Calculated properties

LAK ΔSCF on r²SCAN geometries run on In-Zn-O in the amorphous phase (In:Zn at. ratio 1:1), O atom (neighbours Zn at 1.97 Å (which has 3 O), In at 2.12 Å (5 O), In at 2.23 Å (5 O), In at 2.27 Å (6 O); 2.7 Å from the defect) at an O vacancy (charge +2; the missing O was bonded to 2 In and 2 Zn; nearest metals Zn at 2.3 Å, In at 2.5 Å, In at 2.7 Å, Zn at 3.1 Å and Zn at 3.2 Å) (remark: not checked against measurements; a learned potential made the glass; without the cell's charged background, about 0.2 eV higher per unit of positive charge) finished: O 1s binding energy relative to the average for oxygen in the defect-free film = 0.40 eV